GGA-PBEsol run on orthorhombic La2NCl3 (space group Ibam, No. 72) finished: longest distance from Cl to its first shell of neighbours = 3.729 Å
PBE+D3(BJ) run on monoclinic AgSbCl4 (space group C2/m, No. 12), (100) plane strained biaxially by +2% finished: longest distance from Cl to its first shell of neighbours = 2.963 Å, strain normal to the (100) plane = -2.062 %
PBE+D3(BJ) run on monoclinic AlCl3 (space group C2/m, No. 12), (001) plane strained biaxially by -2.4% finished: longest distance from Cl to its first shell of neighbours = 2.316 Å, strain normal to the (001) plane = 0.634 %
rVV10 run on monoclinic MnCl2 (space group C2/m, No. 12), (001) plane strained biaxially by -1.2% finished: longest distance from Cl to its first shell of neighbours = 2.545 Å, strain normal to the (001) plane = 0.941 %
GGA-PBEsol run on monoclinic Na3Li3Cl4I2 (space group P2/m, No. 10), (100) plane strained biaxially by +3% finished: longest distance from Cl to its first shell of neighbours = 2.885 Å, strain normal to the (100) plane = -1.950 %
GGA-PBEsol run on monoclinic CsAuBr2Cl (space group Cm, No. 8), under 1 GPa pressure finished: longest distance from Cl to its first shell of neighbours = 2.366 Å, change in volume = -4.812 %
GGA-PBEsol run on TlPbCl2Br (space group Pmma), at 1.5 GPa finished: longest distance from Cl to its first shell of neighbours = 3.129 Å, change in volume = -7.699 %
PBE+D3(BJ) run on monoclinic Ag2H2PCl (space group Pm, No. 6), (100) plane strained biaxially by +1% finished: longest distance from Cl to its first shell of neighbours = 1.396 Å
GGA-PBE run on orthorhombic ordered CsCl0.25Br0.75 (space group Cmmm, No. 65), (001) plane strained biaxially by -0.5% finished: longest distance from Cl to its first shell of neighbours = 3.703 Å, strain normal to the (001) plane = 0.186 %
rVV10 run on monoclinic CdNiCl4 (space group C2/m, No. 12), [010] axis strained uniaxially by +2.4% finished: longest distance from Cl to its first shell of neighbours = 2.663 Å, mean transverse strain = -0.694 %
GGA-PBEsol run on orthorhombic ordered CsCl0.6Br0.4 (space group Cmmm, No. 65), [010] axis strained uniaxially by +1% finished: longest distance from Cl to its first shell of neighbours = 3.618 Å, mean transverse strain = -0.259 %
GGA-PBEsol run on Rb2Cu2Cl3Br3 (space group Cm), +2% uniaxial strain along [100] finished: longest distance from Cl to its first shell of neighbours = 2.491 Å
r2SCAN+D3(BJ) run on orthorhombic AsCl3 (space group P2_12_12_1, No. 19), [001] axis strained uniaxially by -2% finished: longest distance from Cl to its first shell of neighbours = 2.198 Å, mean transverse strain = 0.559 %
GGA-PBE run on orthorhombic Sc2PBr2Cl (space group Pmmm, No. 47), (010) plane strained biaxially by -2% finished: longest distance from Cl to its first shell of neighbours = 2.538 Å, strain normal to the (010) plane = 0.558 %